First-principles data

| compound | symmetry | system | method | remark | result |
|---|---|---|---|---|---|
| Mg<sub>12</sub>Zn<sub>3</sub>TcTe<sub>16</sub> | I-43m, no. 217 | - | DFT-r2SCAN | - | cell volume per atom 33 A^3/atom |
| Ir<sub>2</sub>SiTe<sub>3</sub> | P2<sub>1</sub>, no. 4 | - | r2SCAN+rVV10 | - | ρ 10.65 g/cc; decomposition energy (negative if stable) 55 meV/atom; cohesive energy 4.98 eV atom⁻¹ |
| Ti<sub>3</sub>WC<sub>4</sub> | Cmmm, no. 65 | - | DFT-r2SCAN | - | ΔH<sub>f</sub> -0.8 eV atom⁻¹ |
| Li<sub>2</sub>Sn<sub>2</sub>TeSe<sub>2</sub> | R-3m, no. 166 | - | r2SCAN+rVV10 | - | cell volume per atom 25 A^3/atom |
| (13-5) TaMo<sub>5</sub>N<sub>9</sub> surface | Cm, no. 8 | - | DFT-r2SCAN | perhaps lowered by a distortion | surface formation energy 2.1 J/m² |
| Hf<sub>3</sub>Tl<sub>2</sub>C<sub>2</sub> | P-3m1, no. 164 | - | DFT-r2SCAN | - | ρ 12.97 g/cc; cohesive energy 6.18 eV atom⁻¹; total density of states (TDOS) at E<sub>F</sub> 0.307 per eV per atom |
| W<sub>3</sub>P | P4/nmm, no. 129 | - | DFT-r2SCAN | - | ΔH<sub>f</sub> -0.1 eV atom⁻¹ |
| YCo<sub>2</sub>Ga | Pmma, no. 51 | elements: metals | DFT-r2SCAN | - | formation energy of the most stable exchange antisite pair 0.39 eV |
| (102) FePd surface | P4/nmm, no. 129 | - | DFT-r2SCAN | - | work function Φ 4.6 eV |
| Pb<sub>3</sub>CuRu<sub>4</sub>O<sub>14</sub> | R-3m, no. 166 | neutral O monovacancy, at the O-rich extreme | DFT-r2SCAN | - | ΔE<sub>f</sub> 0.8 eV |
| GaHfSe<sub>3</sub> | C2/m, no. 12 | - | r2SCAN+rVV10 | - | net magnetic moment μ 0.0 μ_B/atom |
| (112) Zn<sub>3</sub>In<sub>6</sub>P<sub>8</sub> surface | I-4m2, no. 119 | - | r2SCAN+rVV10 | - | surface formation energy 0.8 J/m² |
| Lu<sub>4</sub>Cu<sub>3</sub>Ag | Im-3m, no. 229 | - | DFT-r2SCAN | - | modulus of elasticity in shear 41 GPa; elastic modulus 105 GPa |
| BeAl<sub>2</sub>SnN<sub>4</sub> | I-42m, no. 121 | - | DFT-r2SCAN | - | cell volume per atom 11 A^3/atom |
| Sc<sub>2</sub>TaC<sub>2</sub>Br | P6<sub>3</sub>/mmc, no. 194 | - | DFT-r2SCAN | - | cell volume per atom 15 A^3/atom |
| Fe5As4 | I4/m | - | r2SCAN, with faces that a learned potential relaxed and DFT didn't | - | formation energy of a 5 nm nanoparticle from MLIP-relaxed slabs (no DFT relaxation) 0.039 eV atom⁻¹ |